Ba2Ni3 (space group P-3m1)
functional: r²SCAN
remark: the magnetic order is undecided
net moment: 0.1 μB/atom

CuMgBO3 (space group P21/m)
functional: r²SCAN+rVV10
net moment: 0.0 μB/atom

BaAgCuGeS4 (space group I-4)
functional: r²SCAN
net moment: 0.0 μB/atom

AgBrCl (space group I4/mmm)
functional: r²SCAN+rVV10
net moment: 0.0 μB/atom

Mg3TiN3F (space group R3m)
functional: r²SCAN
net moment: 0.0 μB/atom

NiZrVN2 (space group I4mm)
functional: r²SCAN
net moment: 0.0 μB/atom

Na2Al2Sb2O7 (space group P-3m1)
functional: r²SCAN+rVV10
net moment: 0.0 μB/atom

LiTi2Al5 (space group P4/mmm)
functional: GGA-PBE
net moment: 0.0 μB/atom

Mg2ZnTeO6 (space group R3)
functional: HSE
net moment: 0.0 μB/atom

In(SH)S (space group R3m)
functional: r²SCAN
net moment: 0.0 μB/atom

Cs2HfP2 (space group Ibam)
functional: r²SCAN+rVV10
net moment: 0.0 μB/atom

NaPtGe (space group Pnma)
functional: r²SCAN
net moment: 0.0 μB/atom